Simulation summary

clean amorphous InGaZnO4 surface, O atom (bonded to C and Al, and to Zn of the surface) of intact adsorbed AlMe2(OiPr), 0.86 nm⁻² coverage | r2SCAN ΔSCF on r2SCAN+rVV10 geometries (remark: not checked against measurements; one small patch, and a learned potential made the glass) | core-level O 1s binding-energy shift (relative to O bonded to C and Al in gaseous AlMe2(OiPr)): 0.51 eV | initial-state part of the O 1s shift (relative to O bonded to C and Al in gaseous AlMe2(OiPr)): 1.88 eV | final-state (screening) part of the O 1s shift (relative to O bonded to C and Al in gaseous AlMe2(OiPr)): -1.37 eV